Computed values

compound; space group; case; functional; result
intermetallic Ba2PdAuAl4; Amm2; recoil-free γ-ray resonance absorption by gold-197; r²SCAN; "quadrupole splitting ΔE_Q of Au 2.27 mm/s; EFG tensor eigenvalue V_zz for Au 20.4 ×10²¹ V/m²; Au quadrupolar asymmetry parameter η_Q 0.56"
intermetallic Nb3AuZn; P213; -; r²SCAN; "EFG tensor eigenvalue V_zz for Au -12.5 ×10²¹ V/m²; Au quadrupolar asymmetry parameter η_Q 0.00"